Calculated properties

compound & symmetry & system & method & best power factor with holes, as a mean over directions, by a model fitted to full matrix elements [μW/(cm K²)] \\
\hline
1T-platinum disulphide & No. 164 & carriers: holes & a model fitted to full electron-phonon transport (PBEsol, on bands fitted to HSE06's, with spin-orbit coupling) & 19 \\
ordered In0.5Ga0.25Al0.25Te & No. 156 & carriers: holes & a model fitted to full electron-phonon transport (PBEsol, on bands fitted to HSE06's, with spin-orbit coupling) & 6.9 \\
ZrPdSn & No. 216 & - & a model fitted to full electron-phonon transport (PBEsol, on bands fitted to HSE06's, with spin-orbit coupling) & 36 \\
sulvanite-type copper tantalum selenide & No. 215 & carriers: holes & a model fitted to full electron-phonon transport (PBEsol, on bands fitted to HSE06's, with spin-orbit coupling) & 32 \\
BeSiSb2 & No. 122 & carriers: holes & a model fitted to full electron-phonon transport (PBEsol, on bands fitted to HSE06's, with spin-orbit coupling) & 49 \\
carborundum & No. 58 & carriers: holes & a model fitted to full electron-phonon transport (PBEsol, on bands fitted to HSE06's) & 40 \\
hafnium(II) bromide & No. 194 & carriers: holes & a model fitted to full electron-phonon transport (PBEsol, on bands fitted to HSE06's, with spin-orbit coupling) & 94 \\
K2Ge2O3 & No. 166 & carriers: both & a model fitted to full electron-phonon transport (PBEsol, on bands fitted to HSE06's) & 2.8 \\
InGa3Se4 & P3m1 & carriers: holes & a model fitted to full electron-phonon transport (PBEsol, on bands fitted to HSE06's, with spin-orbit coupling) & 7.6 \\
half-Heusler NbCoSn & - & carriers: holes & a model fitted to full electron-phonon transport (PBEsol, on bands fitted to HSE06's, with spin-orbit coupling) & 56 \\